DFT results

When the (110) surface of Pt2HgCd [I4/mmm] is calculated with r2SCAN meta-GGA, the work function is 4.30 eV.